Compound  Symmetry  System  Theory  Remark  Result
Pd2Sc3  P4/mmm  (101) slab, 12.8 Å film  r2SCAN  -  surface energy γ 1.55 J/m^2
rutile vanadium dioxide  -  (110) slab, 12.8 Å film  rMS-RPBEl  -  net magnetization 0.33 μ_B/atom
BaHfAs2O8  P-3  Sb substituting for As, 1 in 6  PBEsol  -  theoretical max. energy gap near E_F 3.216 eV; theoretical E_LUMO − E_HOMO 3.216 eV
WRu3Si2  P4/mmm  (110) surface, 8.1 Å film  LDA  doubtful: it includes the strain energy of another functional's geometry  surface energy γ 2.65 J/m^2
perovskite yttrium chromite  -  (001) slab, 7.8 Å film  r2SCAN  not the ground state  net magnetization 0.60 μ_B/atom
MoSnSe4  -  Cl(Se) defect (next to 2 Mo and 1 Sn) in a sheet, 1 in 24  SCAN+rVV10  doubtful: it includes the strain energy of another functional's geometry  energy of substitution -0.93 eV
zirconium ditelluride  C2/m  (010) slab, 3.9 Å film  r2SCAN+SOC  doubtful: it includes the strain energy of another functional's geometry  surface energy γ 0.36 J/m^2
InCsBr3  R-3  -  MACE-MPA-0 (machine-learned potential)  -  cell volume per atom 40.2 Å3/atom
Pd3Ti3Ge2Si  P-62m  -  r2SCAN-L  doubtful: the average over energy may be far from the value at the Fermi level itself, and can even change the other way  density of states within about 0.4 eV of the Fermi energy 0.646 states/eV per atom
Mo2RhNi  Pmmm  -  vdW-DF-cx  -  density of states within about 0.2 eV of the Fermi energy 0.798 states/eV per atom; ⟨v_F⟩ 3.482 10⁵ m/s
germanium diselenide  Fdd2  W(Ge) defect (site 1 of 2), 1 in 12  LAK  doubtful: it includes the strain energy of another functional's geometry  energy of substitution 1.19 eV
Cu6Pd  R-3m  -  r2SCAN  -  unit-cell edge length a 4.076 Å; lattice constant c 17.57 Å
ordered Zr0.75Ti0.25Se0.25Te1.75  P3m1  P(Te) defect (site 6 of 7), 1 in 21  LDA  doubtful: it includes the strain energy of another functional's geometry  energy of substitution 0.61 eV
Ga2Pd3Ba  P6/mmm  Zn(Pd) defect, 1 in 18  r2SCAN  -  energy of substitution 1.49 eV
rhombohedral CuLaO3  -  Sb(Cu) defect, 1 in 8  mBEEF  -  density of states within about 0.4 eV of the Fermi energy 0.265 states/eV per atom
Te2As2Se  -  Sc(Te) defect in a sheet, 1 in 24  r2SCAN  doubtful  work function 4.92 eV
Al2Ga6NP7  Cm  neutral Va(Al) defect (site 2 of 2), 48-atom cell  r2SCAN  -  maximum spin magnetic moment on a single atom 0.401 μ_B
ordered NiGa0.8Al0.2  P4/mmm  -  HSE06  -  theoretical band-gap energy 0.00 eV
GaAg2Ba4  R-3m  neutral Va(Ag) defect, 28-atom cell  HSEsol  -  density of states within about 0.4 eV of the Fermi energy 0.684 states/eV per atom
Pd13B2  P-1  Li substituting for Pd (site 6 of 7), 1 in 26  r2SCAN+SOC  -  density of states within about 0.4 eV of the Fermi energy 0.777 states/eV per atom
Ge5Si7  Pm  -  DD-r2SCANH  -  theoretical max. energy gap near E_F 0.903 eV; theoretical E_LUMO − E_HOMO 0.903 eV
Zr5TaSb2  C2/c  neutral Ta-on-Zr antisite (6-fold site), 32-atom cell  HSE06  -  density of states within about 0.4 eV of the Fermi energy 0.622 states/eV per atom
Ga3Ni2RhZr3  P-62m  -  HISS  -  density of states within about 0.2 eV of the Fermi energy 0.333 states/eV per atom
TaZr2HfSe8  C2/m  neutral Zr(i) defect, 24-atom cell, from the pure elements  HSE06+D3(BJ)  doubtful: it includes the strain energy of another functional's geometry  formation energy -2.31 eV
AuCaBa2  P4/mmm  -  r2SCAN  -  unit-cell edge length a 4.048 Å; lattice constant c 10.42 Å
B8PAs6Sb  Cm  neutral Va(As) defect (site 4 of 6), 32-atom cell  PBEsol  -  total magnetization of the cell 1 μ_B; maximum spin magnetic moment on a single atom 0.162 μ_B
B2 AlPd  Pm-3m  Nb(Al) defect, 1 in 16  PBEsol  doubtful  energy of substitution 2.31 eV
TaHf2C2N  P3m1  (11-20) slab, 6.4 Å film  r2SCAN  -  theoretical band-gap energy 0.00 eV
In5N2As2Sb  Cm  (010) slab, 8.0 Å film  PBEsol  -  E_vac − E_VBM 4.84 eV
AlScGe  Cmcm  -  MVS  -  density of states within about 0.2 eV of the Fermi energy 0.258 states/eV per atom
ZnSrBa2  P4mm  (110) slab, 5.7 Å film  r2SCAN  -  density of states within about 0.2 eV of the Fermi energy 1.264 states/eV per atom
Ca5As3  P6_3/mcm  Sr(Ca) defect (14-fold site), 1 in 20  r2SCAN  -  energy of substitution 0.13 eV